{"compound": "jeremejevite Al6(BO3)5F3", "method": "r2SCAN", "single-axis rms displacement u_rms (Al, 0 K) [Å]": 0.042, "single-axis rms displacement u_rms (B, 0 K) [Å]": 0.049, "single-axis rms displacement u_rms (O, 0 K) [Å]": 0.049, "single-axis rms displacement u_rms (F, 0 K) [Å]": 0.052}
{"compound": "HfS2", "space_group": "Fd-3m", "method": "r2SCAN", "single-axis rms displacement u_rms (Hf, 0 K) [Å]": 0.035, "single-axis rms displacement u_rms (S, 0 K) [Å]": 0.049}
{"compound": "Sr2Mn(OH)6", "space_group": "P2_1/c", "method": "r²SCAN+U", "single-axis rms displacement u_rms (Sr, 0 K) [Å]": 0.044, "single-axis rms displacement u_rms (Mn, 0 K) [Å]": 0.046, "single-axis rms displacement u_rms (O, 0 K) [Å]": 0.068, "single-axis rms displacement u_rms (H, 0 K) [Å]": 0.140}
{"compound": "B19 MoIr", "space_group": "Pmma", "method": "r2SCAN", "single-axis rms displacement u_rms (Mo, 0 K) [Å]": 0.031, "single-axis rms displacement u_rms (Ir, 0 K) [Å]": 0.026}
{"compound": "Mg2ZnSb2", "space_group": "Ibam", "method": "r2SCAN", "single-axis rms displacement u_rms (Mg, 0 K) [Å]": 0.070, "single-axis rms displacement u_rms (Zn, 0 K) [Å]": 0.053, "single-axis rms displacement u_rms (Sb, 0 K) [Å]": 0.044}
{"compound": "Tb2GeB2O8", "space_group": "Pbcn", "method": "r2SCAN", "single-axis rms displacement u_rms (Tb, 0 K) [Å]": 0.031, "single-axis rms displacement u_rms (Ge, 0 K) [Å]": 0.034, "single-axis rms displacement u_rms (B, 0 K) [Å]": 0.049, "single-axis rms displacement u_rms (O, 0 K) [Å]": 0.052}
{"compound": "Hg3ZnS4", "space_group": "P-43m", "method": "r²SCAN+rVV10", "single-axis rms displacement u_rms (Hg, 0 K) [Å]": 0.048, "single-axis rms displacement u_rms (Zn, 0 K) [Å]": 0.050, "single-axis rms displacement u_rms (S, 0 K) [Å]": 0.053}
{"compound": "MgMn2O4", "space_group": "I4_1/a", "method": "r²SCAN+U", "single-axis rms displacement u_rms (Mg, 0 K) [Å]": 0.049, "single-axis rms displacement u_rms (Mn, 0 K) [Å]": 0.038, "single-axis rms displacement u_rms (O, 0 K) [Å]": 0.054}
{"compound": "Sb4Te3", "space_group": "R-3m", "method": "r²SCAN+rVV10", "single-axis rms displacement u_rms (Sb, 0 K) [Å]": 0.043, "single-axis rms displacement u_rms (Te, 0 K) [Å]": 0.041}
{"compound": "NaTbO2", "space_group": "I4_1/amd", "method": "r2SCAN", "single-axis rms displacement u_rms (Na, 0 K) [Å]": 0.067, "single-axis rms displacement u_rms (Tb, 0 K) [Å]": 0.030, "single-axis rms displacement u_rms (O, 0 K) [Å]": 0.056}
{"compound": "CdZnSe2", "space_group": "P3m1", "method": "r²SCAN+rVV10", "single-axis rms displacement u_rms (Cd, 0 K) [Å]": 0.047, "single-axis rms displacement u_rms (Zn, 0 K) [Å]": 0.050, "single-axis rms displacement u_rms (Se, 0 K) [Å]": 0.044}
{"compound": "CsDyCdSe3", "space_group": "Cmcm", "method": "r²SCAN+rVV10", "single-axis rms displacement u_rms (Cs, 0 K) [Å]": 0.050, "single-axis rms displacement u_rms (Dy, 0 K) [Å]": 0.037, "single-axis rms displacement u_rms (Cd, 0 K) [Å]": 0.044, "single-axis rms displacement u_rms (Se, 0 K) [Å]": 0.044}